Computed values

rev-vdW-DF2 run on reaction SiH2I2* → SiH2I* + I* on Si-terminated Mo3Si(110) precovered with 3.0 CO per nm², periodic surface cell of 1.35 square nanometres (remark: this method missed its lab check on clean surfaces' barriers) finished: transition-state energy referenced to the vapour-phase reactant = -1.65 eV, ΔE_a,app (covered − clean), with gas-phase reference states = 0.07 eV